crystal, case, theory, remark, isotropic ¹⁴N hfcc [MHz], axial part b of the ¹⁴N hyperfine interaction (A∥ = a_iso + 2b) [MHz]
w-aluminum nitride, "Zn–vacancy defect pair (Zn_Al–Va_Al), charge 0, spin 1, about Cs symmetry, nucleus: N with 3 Al at 1.89 Å, with the most spin", r²SCAN on HSE06 geometries, the ground state is unsure; may be spin-contaminated; in a test radical the isotropic part was over 25% off the all-electron value, 24.9, 18.8